HSE run on Cd6Hg2Se5Te3 [P3m1] finished: energy of formation = -0.59 eV per atom
LAK run on MgPd5Te [P4/mmm, no. 123] finished: calculated band gap = 0.00 eV